L12-ordered AgCu₃ by MS2 => E_f 0.08 eV atom⁻¹
NaLiBe2P2 (P-3m1) by PET-OMAD-S (machine-learned potential) => E_f -0.49 eV atom⁻¹
AlMg₂NaS₄ (I-42m, tetragonal), -1.2% (100) biaxial strain by r2SCAN+D3(BJ) => atomic volume 22.0 A^3/atom
SnSc₂CaO₆ (R3, rhombohedral), in the CaY₂SnO₆ lattice by PBEsol => min. optical phonon freq. at Γ (imag. as negative) 130.2 cm-1, mean clamped-ion dielectric constant 4.541, isotropically averaged refractive index n(λ → ∞) 2.131, linear birefringence (e-ray index minus o-ray index) -0.093
chalcopyrite Ga₀.₅Al₀.₅As (I-42d, tetragonal) by PBEsol => E_f -0.37 eV atom⁻¹
Zn₂Sn₂SSe₃ (R3m, rhombohedral) by r2SCAN => harmonic mean of the directional hole effective masses 0.651 m₀
CdCa₂NSb (P4/mmm, tetragonal) by PET-MAD-S 1.6 (machine-learned potential) => atomic volume 21.5 A^3/atom
Mg₃SSe₂ (Immm, orthorhombic), +1% (001) biaxial strain by DD-RSH-CAM => theoretical direct band gap 3.233 eV